Within SCAN+rVV10, neutral aluminum on the phosphorus site (site 2 of 3) in orthorhombic Al7 As1 P6 in Imm2, no. 44 (supercell of 28 atoms) (remark: doubtful: the moment doesn't fit the electron count, so bands are partly filled on this k-mesh) is found to have a net magnetic moment of the simulation cell (spin only) of 1.332 Bohr magnetons and a largest local spin magnetic moment μ$_{spin}$ of 0.117 Bohr magnetons.
Within r2SCAN meta-GGA, mercury replacing indium (site 1 of 2) in monoclinic indium vanadate in C2/m, no. 12 (1-in-4 replacement) is found to have a net magnetic moment of the simulation cell (spin only) of 1 Bohr magnetons and a largest local spin magnetic moment μ$_{spin}$ of 0.172 Bohr magnetons.
Within r2SCAN+rVV10, neutral zinc on the aluminum site (site 2 of 2) in monoclinic Al4 Ge1 N6 Zn1 in Cm, no. 8 (supercell of 36 atoms) is found to have a net magnetic moment of the simulation cell (spin only) of 1 Bohr magnetons and a largest local spin magnetic moment μ$_{spin}$ of 0.190 Bohr magnetons.
Within r2SCAN+rVV10, neutral silicon on the cobalt site in monoclinic Co1 Cu2 O5 Si1 in C2/m, no. 12 (supercell of 36 atoms) is found to have a net magnetic moment of the simulation cell (spin only) of 15 Bohr magnetons and a largest local spin magnetic moment μ$_{spin}$ of 2.645 Bohr magnetons.
A neutral cadmium monovacancy (site 1 of 2) in hexagonal cadmium(II) sulfide in P6$_{3}$mc, no. 186 (supercell of 32 atoms) was studied in r2SCAN meta-GGA, where its net magnetic moment of the simulation cell (spin only) equals 1.994 Bohr magnetons and its largest local spin magnetic moment μ$_{spin}$ equals 0.300 Bohr magnetons.
Rhenium replacing zinc (site 2 of 2) in 4H-zinc(II) sulfide (1-in-16 replacement) was studied in DFT (PBEsol), where its net magnetic moment of the simulation cell (spin only) equals 0.933 Bohr magnetons and its largest local spin magnetic moment μ$_{spin}$ equals 0.369 Bohr magnetons.
Within r2SCAN meta-GGA, V substituting for Al in rhombohedral BiAlO3 in R3c (25% V) is found to have a net magnetic moment of the simulation cell (spin only) of 2 Bohr magnetons and a largest local spin magnetic moment μ$_{spin}$ of 1.626 Bohr magnetons.
Within Hartree-Fock, W substituting for Zn in ZnTe in P6422 (1 in 12) is found to have a net magnetic moment of the simulation cell (spin only) of 4 Bohr magnetons and a largest local spin magnetic moment μ$_{spin}$ of 3.408 Bohr magnetons.